DFT results

Task: estimate the DFT-r2SCAN result for the recoil ejection of Mo from the surface of (110) surface of molybdenum, initially bare, with 4.8 fluorine atoms added per square nanometer (outward normal kick, Mo site with 10 Mo-Mo and 2 Mo-F bonds to the surface, 1.37 Å down from the uppermost atom, 0.84 nm² surface cell at 0 K).
Answer: mean Mo-Mo anchoring bond length, pre-kick 2.91 angstrom, ⟨d(Mo-F)⟩ to the surface before the kick 2.31 angstrom, QTAIM charge of the kicked Mo atom prior to the kick 0.34 e, pre-recoil average Bader net charge of the fluorine atoms bonded to it -0.72 e and pre-recoil average Bader net charge of the molybdenum atoms bonded to it 0.13 e